Calculations on a (11-1) slab of monoclinic Cd$_2$AsCl$_2$ [P2$_1$/c] with HSE06, as a correction to r2SCAN+rVV10 (remark: about 0.6 eV less on a face of like energy) yield an ionisation energy by HSE06 of 5.80 eV and an electron affinity by HSE06 of 3.89 eV.

With r2SCAN+rVV10, we obtain for a (010) slab of orthorhombic GaSeCl [Pnnm] a surface energy of 0.12 J/m2.

With DFT (r2SCAN), we obtain for a (01-15) slab of rhombohedral Sc$_2$AgZn$_{16}$ [R3m] a surface energy of 1.19 J/m2.

With r2SCAN+rVV10, we obtain for trigonal ordered Ga$_{0.5}$Al$_{0.5}$N [P3m1] a volume of 10.8 Å³/atom.